Simulation summary

At the r2SCAN+rVV10 with HSE06 band edges level, P42/mnm GeO2(101) on I-42d ZnCN2(100) shows a valence band offset (film relative to the substrate) of -0.150 eV and a conduction band offset (film relative to the substrate) of -1.32 eV.